Compound, Space group, System, Theory, Remark, Result
an adlayer of HCOO on Ir(100), -, 1.19 nm² cell, rev-vdW-DF2, -, "work function Φ at 8.4 nm⁻² 6.21 eV; mean net charge per adsorbate from Bader analysis, coverage 8.4 per nm² -0.45 e; work function Φ at 10.1 nm⁻² 6.33 eV; mean net charge per adsorbate from Bader analysis, coverage 10.1 per nm² -0.46 e"
tantalum heminitride (Ta2N), #164, "freestanding nanowire (growth direction [0001], diameter 0.65 nm), 12 atoms per repeat, as Ta8N4", RPBE on rescaled r²SCAN geometries, this method missed its lab check on elements' work functions, work function Φ 3.51 eV
hafnium mononitride (HfN), #225, "suspended (110)-oriented film, 0.64 nm in thickness,, 4 atomic layers", RPBE on rescaled r²SCAN geometries, this method missed its lab check on elements' work functions, work function Φ 3.60 eV
"N adsorbed on clean Mo(211), coverage 2.1 nm⁻²", -, 0.97 nm² cell, rev-vdW-DF2//r²SCAN+rVV10, its electronic state is in doubt; r2SCAN+rVV10 missed its lab check on level shifts; r2SCAN+rVV10's magnetism here may be an artefact, Φ 4.45 eV; shift in work function (ΔΦ) caused by the surface modification 0.10 eV
cobalt metal (Co), #194, "freestanding nanowire (growth direction [0001], diameter 1.34 nm), 54 atoms per repeat", RPBE on rescaled PBEsol geometries, this method missed its lab check on elements' work functions, work function Φ 4.28 eV
OsSi, Pm-3m, "free-standing 0.79 nm diameter [110] nanowire, 16 atoms per repeat, as Os8Si8", PBEsol on rescaled r²SCAN geometries, this method missed its lab check on elements' work functions, work function Φ 4.70 eV
PdSi, Pnma, "free-standing 1.12 nm thick (100) film, 16 atomic layers, both faces Si-terminated and cut 0.97 Å above the next Pd layer", r2SCAN, this method missed its lab check on elements' work functions, work function Φ 4.89 eV
VSi2, P6222, "free-standing 2.32 nm thick (0001) film, 11 atomic layers", RPBE on rescaled r²SCAN geometries, this method missed its lab check on elements' work functions, work function Φ 3.97 eV
diplatinum silicide (Pt2Si), #139, "freestanding nanowire (growth direction [110], diameter 0.92 nm), 24 atoms per repeat, as Pt16Si8", RPBE on rescaled r²SCAN geometries, this method missed its lab check on elements' work functions; counted from a Fermi level inside its gap, work function Φ 4.84 eV
"initially bare Ru(10-10), after adsorbing 13.1 H per nm²", -, 0.92 nm² cell, RPBE//r²SCAN+rVV10, r2SCAN+rVV10 missed its lab check on level shifts; r2SCAN+rVV10's magnetism here may be an artefact, Φ 5.21 eV; shift in work function (ΔΦ) caused by the surface modification 0.65 eV
zirconium disilicide (ZrSi2), #63, "freestanding nanowire (growth direction [100], diameter 0.83 nm), 12 atoms per repeat, as Zr4Si8", r2SCAN, this method missed its lab check on elements' work functions; partly reconstructed from the ideal cut, work function Φ 4.10 eV
an adlayer of CH3 on Al/Cu-terminated θ-CuAl2(101), -, 1.41 nm² cell, rev-vdW-DF2, "the surface itself rearranges; at best metastable in rev-vdW-DF2; may be far too high, as forms that rebuild the surface were set aside", work function Φ at 10.7 nm⁻² 4.43 eV
Al3Pt2, #164, "suspended (01-12)-oriented film, 0.63 nm in thickness,, 9 atomic layers", r2SCAN, this method missed its lab check on elements' work functions, work function Φ 4.53 eV
wolfram (W), #229, "suspended (110)-oriented film, 1.12 nm in thickness,, 5 atomic layers, with 7 Cl atoms/nm² adsorbed in an ordered layer on the top face", PBEsol on rescaled r²SCAN geometries, this method missed its lab check on elements' work functions, (Φ_top + Φ_bottom)/2 4.62 eV
WSi2, I4/mmm, "free-standing 1.14 nm thick (110) film, 5 atomic layers, with 5.6 Cl atoms/nm² adsorbed in an ordered layer on the top face", r2SCAN, this method missed its lab check on elements' work functions, (Φ_top + Φ_bottom)/2 5.06 eV
Al3Cu2, #164, "suspended (0001)-oriented film, 1 nm in thickness,, 10 atomic layers, both faces Al-terminated and cut 0.95 Å above the next Cu layer", PBEsol on rescaled r²SCAN geometries, this method missed its lab check on elements' work functions, work function Φ 4.21 eV
cobalt disilicide (CoSi2), #225, "freestanding nanowire (growth direction [110], diameter 1.94 nm), 89 atoms per repeat, as Co30Si59", r2SCAN, this method missed its lab check on elements' work functions, work function Φ 4.73 eV
an adlayer of CH3C on Rh(100), -, 1.16 nm² cell, rev-vdW-DF2, -, "work function Φ at 0.9 nm⁻² 5.05 eV; mean net charge per adsorbate from Bader analysis, coverage 0.9 per nm² -0.31 e; work function Φ at 3.4 nm⁻² 4.38 eV; mean net charge per adsorbate from Bader analysis, coverage 3.4 per nm² -0.34 e; work function Φ at 5.2 nm⁻² 4.11 eV; mean net charge per adsorbate from Bader analysis, coverage 5.2 per nm² -0.36 e"
Al3Hf, I4/mmm, "free-standing 0.47 nm diameter [100] nanowire, D022 structure, 4 atoms per repeat, as Al3Hf", PBEsol on rescaled r²SCAN geometries, this method missed its lab check on elements' work functions, work function Φ 3.92 eV
an adlayer of atomic Ni on Al-terminated NiAl(100), -, 1.0 nm² cell, rev-vdW-DF2, lies above a mixture of thinner and denser layers in rev-vdW-DF2, "work function Φ at 14.1 nm⁻² 4.95 eV; mean net charge per adsorbate from Bader analysis, coverage 14.1 per nm² -0.88 e; work function Φ at 16.1 nm⁻² 4.96 eV; mean net charge per adsorbate from Bader analysis, coverage 16.1 per nm² -0.74 e"
triniobium aluminide (Nb3Al), #223, "suspended (100)-oriented film, 0.98 nm in thickness,, 7 atomic layers, both faces Al/Nb-terminated", RPBE on rescaled r²SCAN geometries, this method missed its lab check on elements' work functions, work function Φ 4.09 eV